DFT results

At the r²SCAN level, the Cl_Mo–S_Mo defect pair in Mo [Im-3m, No. 229] (108-site cell, d = 3.09 Å (sites 3.15 Å apart), no host neighbours in common) shows a change in the relaxation volume on pairing of 3.1 Å³, a largest displacement of a host atom of 0.06 Å, a Bader charge of Cl of -0.78 e, a shortest Cl-Mo distance of 2.47 Å, a displacement of Cl off the lattice site of 0.63 Å and a Bader charge of S of -1.02 e.
According to r²SCAN, the C_i-H_i defect pair in Rh [Fm-3m, No. 225] (supercell of 108 sites, pair distance 3.98 Å, 1 shared host neighbour, C with 6 and H with 6 neighbouring Rh) has a change in the relaxation volume on pairing of 0.1 Å³, a largest displacement of a host atom of 0.11 Å, a Bader charge of C of -0.56 e, a shortest C-Rh distance of 1.98 Å, a Bader charge of H of -0.09 e and a shortest H-Rh distance of 1.83 Å.
At the r²SCAN level, the Ge_Cu + O_i defect complex in Cu [Fm-3m, No. 225] (cell with 108 lattice sites, defect–defect distance 3.23 Å, 3 bridging host atoms, O 6-fold coordinated to Cu) shows a change in the relaxation volume on pairing of 0.1 Å³, a largest displacement of a host atom of 0.20 Å, a Bader charge of Ge of -0.02 e, a shortest Ge-Cu distance of 2.51 Å, a displacement of Ge off the lattice site of 0.09 Å and a Bader charge of O of -1.15 e.